clean (0001) surface of cobalt, surface Co atom (bonded to 9 Co, and to O and Cl of the adsorbate; 0.2 Å above the adsorbate-free surface's top heavy atom) beside intact adsorbed MoOCl4, surface coverage 1.19 nm⁻² by RPBE ΔSCF on r2SCAN+rVV10 geometries (remark: its lab check passed, but had no case like this; at best metastable, as a reacted form is lower; about the mean of a spin-split line) → core-level Co 2p3/2 binding-energy shift (relative to the substrate's own line) -0.17 eV